Simulation summary

[HSE06] BaAg4Sb2 [R-3m]: B0 = 52 GPa
[AM05] YScCu2Te4 [P2/m, No. 10] (remark: doubtful: it includes the strain energy of another functional's geometry): ΔEf = -0.80 eV/atom
[r²SCAN] SrZnSn [P63/mmc, No. 194] (remark: without LO-TO splitting): top zone-centre optical mode = 193 cm⁻¹
[LC-ωPBE] HfSn2O6 [P-31m, No. 162]: calculated band gap = 10.66 eV